Calculated properties

transition-state theory on RPBE with r²SCAN+rVV10's prefactor predicts that a single F adatom on Au(100) (remark: the same calculation in r2SCAN+rVV10 missed its lab check on barriers) has a rate per path of hopping in the easiest direction (25 °C) of 1.2e+10 s⁻¹, a rate per path of hopping in the easiest direction (100 °C) of 4e+10 s⁻¹ and a rate per path of hopping in the easiest direction (250 °C) of 1.6e+11 s⁻¹.